Calculated properties

* the aqueous oxidation of the Si-Ge bond of Si(GeH3)(OH)2-GeH3 (a cluster model of SiGe) by HO2⁻, 2 further explicit waters, etchant at 1 mol/L, multistep oxidation: ωB97M-V/C-PCM//B3LYP-D4 (remark: this method missed its lab check; rough, as its top isn't a saddle; ωB97M-V's barriers for Ge and SiGe are far above those from measured etch rates) ΔG‡ at 25 °C (maximum rise in G from the reactants or any prior minimum) 42.8 kJ/mol, decadic logarithm of the Eyring–Polanyi rate per bond in s⁻¹ at 25 °C with etchant at 1 mol dm⁻³ 5.3